Calculated properties

r2SCAN (VASP, on a learned potential's structure) predicts that Si migration along O-Si⁴⁺-O at the Si(110)/SiO₂ interface under +0.8% strain (model A, around site 8, Si-O-Si angles 129° and 153°) has an E_form vs. the atom in crystalline Si of 3.71 eV and a final-state energy relative to the initial state of the hop of 2.25 eV.